formula; symmetry; system; functional; remark; result
amorphous Al1O1.29N0.14 on GaN; -; -; r²SCAN; a learned potential made the glass; "gate dielectric density 2.98 g cm⁻³; high-frequency dielectric constant of the insulator 2.84"
film of orthorhombic OsP2(101) on tetragonal CuGaSe2(101); -; -; r2SCAN+rVV10; -; "separation work 1.36 J m⁻²; shortest nearest-neighbour distance across the interface 2.26 Å; interface dipole potential step ΔV 0.399 eV"
F-43m SiGe(110) on Pnma CaTiO3(100), fit 2; -; -; r2SCAN+rVV10 with HSE06 band edges; -; "VBM of the film relative to the substrate 3.84 eV; CBM of the film relative to the substrate 0.925 eV"
film of hexagonal Mg(10-11) on orthorhombic Ag2SO4(011); -; -; r2SCAN+rVV10; this method failed a lab check: work of separation; separation work 2.00 J m⁻²
film of fcc Ag(100) on cubic RbF(100), fit 2; -; -; r2SCAN+rVV10; this method failed a lab check: work of separation; separation work 0.302 J m⁻²
film of cubic GeTe(110) on cubic TiNiSn(110); -; -; r2SCAN+rVV10; -; "separation work 2.24 J m⁻²; shortest nearest-neighbour distance across the interface 2.50 Å; interface dipole potential step ΔV 0.307 eV"
film of tetragonal AgAlS2(101) on tetragonal AgGaS2(101); -; -; r2SCAN+rVV10; -; "separation work 1.34 J m⁻²; shortest nearest-neighbour distance across the interface 2.25 Å; interface dipole potential step ΔV 0.456 eV"
rhombohedral KLaTe2(0001)/rhombohedral Al2O3(0001) stack; -; -; r2SCAN+rVV10 with HSE06 band edges; -; "VBM of the film relative to the substrate 2.81 eV; CBM of the film relative to the substrate -3.42 eV"
cubic SrS(100)/monoclinic XeF3(11-1) stack; -; -; r2SCAN+rVV10 with HSE06 band edges; -; "VBM of the film relative to the substrate 0.807 eV; CBM of the film relative to the substrate -0.00762 eV"
LuNiAl; P-62m; (11-21) surface, no spin; r²SCAN; -; surface energy γ 1.5 J m⁻²
Fm-3m Pt(100) on 6H SiC(10-10); -; -; r2SCAN+rVV10; -; "shortest nearest-neighbour distance across the interface 2.05 Å; interface dipole potential step ΔV 0.450 eV"
stack with Be oxide between amorphous SiO2 and amorphous HfO2; -; -; r²SCAN; a learned potential made the glass; "V_th shift 0.151 V; increase in total thickness (Δd) 1.14 Å; E_form per cation w.r.t. crystalline oxide 0.498 eV"